DFT results

With PW91, we obtain for ScNbMo2Fe2 (space group Imm2) (uniaxially strained by -0.5% along [010]) a V/N of 15.4 Å^3/atom.